First-principles data

Crystal & Symmetry & Theory & Result \\
\hline
NaCeSe2 & #166 & r²SCAN & atomic volume 27.9 Å³/atom \\
Gd4Zr3O12 & #2 & r²SCAN+rVV10 & atomic volume 13.6 Å³/atom \\
HfIr2 (001) surface & #141 & r²SCAN & surface formation energy 2.74 J m⁻² \\
Ni5Cu4 & I4/mmm & r²SCAN & ρ_calc 9.30 g/cm3; energy relative to competing phases 58 meV atom⁻¹; energy of cohesion 4.26 eV per atom; DOS at the Fermi level 0.95 per eV per atom \\